Simulation summary

formula  space group  theory  result
Tl$_2$LaAcS$_4$  No. 10  r2SCAN+rVV10  m*$_{DOS}$ (electrons) 2.5 mₑ; 300 K effective density of conduction-band states N$_C$ 9.9e+19 cm^-3; gap to the next-higher conduction band 0.03 eV; hole effective mass m$_p$* 0.44 mₑ; hole DOS effective mass 0.45 mₑ; effective density of states in the valence band at room temperature 7.5e+18 cm^-3
Ag$_3$RuO$_4$  No. 2  r2SCAN meta-GGA  m*$_{DOS}$ (electrons) 2.7 mₑ; 300 K effective density of conduction-band states N$_C$ 1.1e+20 cm^-3; E(next same-spin CB) − E(lowest CB) 0.00 eV; hole effective mass m$_p$* 27 mₑ; hole DOS effective mass 7.6 mₑ; effective density of states in the valence band at room temperature 5.2e+20 cm^-3
carbon dioxide  No. 136  r2SCAN+rVV10  m*$_{DOS}$ (electrons) 0.71 mₑ; 300 K effective density of conduction-band states N$_C$ 1.5e+19 cm^-3; gap to the next-higher conduction band 0.94 eV; hole effective mass m$_p$* 3.0 mₑ; hole DOS effective mass 11 mₑ; effective density of states in the valence band at room temperature 9.4e+20 cm^-3
RaGa$_2$Po$_4$  No. 97  r2SCAN+rVV10  m*$_{DOS}$ (electrons) 0.21 mₑ; 300 K effective density of conduction-band states N$_C$ 2.4e+18 cm^-3; gap to the next-higher conduction band 2.14 eV; hole effective mass m$_p$* 0.30 mₑ; hole DOS effective mass 0.44 mₑ; effective density of states in the valence band at room temperature 7.4e+18 cm^-3
C$_8$H$_6$F$_3$NO  No. 2  r2SCAN+rVV10  m*$_{DOS}$ (electrons) 2.5 mₑ; 300 K effective density of conduction-band states N$_C$ 1e+20 cm^-3; gap to the next-higher conduction band 0.01 eV; hole effective mass m$_p$* 2.9 mₑ; hole DOS effective mass 8.1 mₑ; effective density of states in the valence band at room temperature 5.8e+20 cm^-3
NaIn(CO$_3$)$_2$  No. 148  r2SCAN meta-GGA  m*$_{DOS}$ (electrons) 1.9 mₑ; 300 K effective density of conduction-band states N$_C$ 6.8e+19 cm^-3; gap to the next-higher conduction band 1.73 eV; hole effective mass m$_p$* 4.8 mₑ; hole DOS effective mass 27 mₑ; effective density of states in the valence band at room temperature 3.4e+21 cm^-3
C$_6$H$_{10}$  No. 2  r2SCAN+rVV10  m*$_{DOS}$ (electrons) 7.0 mₑ; 300 K effective density of conduction-band states N$_C$ 4.7e+20 cm^-3; gap to the next-higher conduction band 0.18 eV; hole effective mass m$_p$* 4.2 mₑ; hole DOS effective mass 8.0 mₑ; effective density of states in the valence band at room temperature 5.7e+20 cm^-3
(NO$_2$)ClO$_4$  No. 15  r2SCAN+rVV10  m*$_{DOS}$ (electrons) 35 mₑ; 300 K effective density of conduction-band states N$_C$ 5.2e+21 cm^-3; gap to the next-higher conduction band 0.00 eV; hole effective mass m$_p$* 15 mₑ; hole DOS effective mass 19 mₑ; effective density of states in the valence band at room temperature 2.1e+21 cm^-3
CoMn$_2$Fe$_3$(PO$_4$)$_6$  No. 1  r2SCAN+U  m*$_{DOS}$ (electrons) 6.2 mₑ; 300 K effective density of conduction-band states N$_C$ 3.9e+20 cm^-3; E(next same-spin CB) − E(lowest CB) 0.48 eV; separation between E$_c$↑ and E$_c$↓ 0.04 eV; hole effective mass m$_p$* 4.9 mₑ; hole DOS effective mass 4.5 mₑ
Ba$_2$NiMnClF$_7$  No. 11  r2SCAN+U  m*$_{DOS}$ (electrons) 7.0 mₑ; 300 K effective density of conduction-band states N$_C$ 4.6e+20 cm^-3; E(next same-spin CB) − E(lowest CB) 0.00 eV; separation between E$_c$↑ and E$_c$↓ 1.19 eV; hole effective mass m$_p$* 11 mₑ; hole DOS effective mass 9.6 mₑ
Na$_4$PbSi$_2$S$_6$  No. 5  r2SCAN meta-GGA  m*$_{DOS}$ (electrons) 1.5 mₑ; 300 K effective density of conduction-band states N$_C$ 4.5e+19 cm^-3; gap to the next-higher conduction band 0.47 eV; hole effective mass m$_p$* 1.1 mₑ; hole DOS effective mass 1.8 mₑ; effective density of states in the valence band at room temperature 6e+19 cm^-3
FeIn$_2$Cl$_8$  No. 12  r2SCAN+U+rVV10  m*$_{DOS}$ (electrons) 0.71 mₑ; 300 K effective density of conduction-band states N$_C$ 1.5e+19 cm^-3; E(next same-spin CB) − E(lowest CB) 0.44 eV; hole DOS effective mass 21 mₑ; effective density of states in the valence band at room temperature 2.4e+21 cm^-3; ΔE to next VB (same spin) 0.36 eV
KAuGeS$_3$  No. 14  r2SCAN+rVV10  m*$_{DOS}$ (electrons) 2.2 mₑ; 300 K effective density of conduction-band states N$_C$ 8e+19 cm^-3; gap to the next-higher conduction band 0.02 eV; hole effective mass m$_p$* 4.0 mₑ; hole DOS effective mass 4.1 mₑ; effective density of states in the valence band at room temperature 2.1e+20 cm^-3
Li$_3$InF$_6$  No. 14  r2SCAN meta-GGA  m*$_{DOS}$ (electrons) 0.74 mₑ; 300 K effective density of conduction-band states N$_C$ 1.6e+19 cm^-3; gap to the next-higher conduction band 1.36 eV; hole effective mass m$_p$* 8.5 mₑ; hole DOS effective mass 17 mₑ; effective density of states in the valence band at room temperature 1.8e+21 cm^-3
CaIn$_2$TiO$_6$  No. 146  r2SCAN meta-GGA  m*$_{DOS}$ (electrons) 0.47 mₑ; 300 K effective density of conduction-band states N$_C$ 8.2e+18 cm^-3; gap to the next-higher conduction band 0.33 eV; hole effective mass m$_p$* 5.4 mₑ; hole DOS effective mass 20 mₑ; effective density of states in the valence band at room temperature 2.3e+21 cm^-3
Cu2CrS4  P-42m  r2SCAN+rVV10  m*$_{DOS}$ (electrons) 3.0 mₑ; 300 K effective density of conduction-band states N$_C$ 1.3e+20 cm^-3; gap to the next-higher conduction band 0.03 eV; hole effective mass m$_p$* 0.81 mₑ; hole DOS effective mass 1.9 mₑ; effective density of states in the valence band at room temperature 6.7e+19 cm^-3
FeAlTeO$_6$  No. 163  r2SCAN+U  m*$_{DOS}$ (electrons) 13 mₑ; 300 K effective density of conduction-band states N$_C$ 1.1e+21 cm^-3; E(next same-spin CB) − E(lowest CB) 0.00 eV; hole effective mass m$_p$* 3.2 mₑ; hole DOS effective mass 8.3 mₑ; effective density of states in the valence band at room temperature 6e+20 cm^-3
CsNaAgF$_6$  No. 5  r2SCAN meta-GGA  m*$_{DOS}$ (electrons) 16 mₑ; 300 K effective density of conduction-band states N$_C$ 1.7e+21 cm^-3; separation between E$_c$↑ and E$_c$↓ 0.30 eV; hole effective mass m$_p$* 27 mₑ; hole DOS effective mass 13 mₑ; effective density of states in the valence band at room temperature 1.2e+21 cm^-3
In2UCl6  P21/c  r2SCAN+U  m*$_{DOS}$ (electrons) 18 mₑ; 300 K effective density of conduction-band states N$_C$ 1.9e+21 cm^-3; E(next same-spin CB) − E(lowest CB) 0.00 eV; separation between E$_c$↑ and E$_c$↓ 0.87 eV; hole effective mass m$_p$* 21 mₑ; hole DOS effective mass 8.9 mₑ
C18H18Cu3N18Na2O6  P-1  r2SCAN+rVV10  m*$_{DOS}$ (electrons) 10 mₑ; 300 K effective density of conduction-band states N$_C$ 8.1e+20 cm^-3; E(next same-spin CB) − E(lowest CB) 0.00 eV; separation between E$_c$↑ and E$_c$↓ 1.07 eV; hole effective mass m$_p$* 7.0 mₑ; in-plane hole mass 10 mₑ
BaCrV$_2$O$_8$  No. 164  r2SCAN+U  m*$_{DOS}$ (electrons) 23 mₑ; 300 K effective density of conduction-band states N$_C$ 2.8e+21 cm^-3; E(next same-spin CB) − E(lowest CB) 1.41 eV; hole effective mass m$_p$* 5.1 mₑ; hole DOS effective mass 11 mₑ; effective density of states in the valence band at room temperature 9.4e+20 cm^-3
LiSrPdF$_6$  No. 5  r2SCAN meta-GGA  m*$_{DOS}$ (electrons) 7.7 mₑ; 300 K effective density of conduction-band states N$_C$ 5.3e+20 cm^-3; E(next same-spin CB) − E(lowest CB) 4.72 eV; separation between E$_c$↑ and E$_c$↓ 0.54 eV; hole effective mass m$_p$* 25 mₑ; hole DOS effective mass 17 mₑ
K$_3$Gd(PO$_4$)$_2$  No. 11  r2SCAN meta-GGA  m*$_{DOS}$ (electrons) 33 mₑ; 300 K effective density of conduction-band states N$_C$ 4.7e+21 cm^-3; E(next same-spin CB) − E(lowest CB) 0.00 eV; separation between E$_c$↑ and E$_c$↓ 1.18 eV; hole effective mass m$_p$* 11 mₑ; hole DOS effective mass 14 mₑ
K$_2$Pu(BO$_3$)$_2$  No. 166  r2SCAN meta-GGA  m*$_{DOS}$ (electrons) 2.8 mₑ; 300 K effective density of conduction-band states N$_C$ 1.2e+20 cm^-3; E(next same-spin CB) − E(lowest CB) 0.37 eV; separation between E$_c$↑ and E$_c$↓ 1.00 eV; hole effective mass m$_p$* 2.3 mₑ; hole DOS effective mass 3.0 mₑ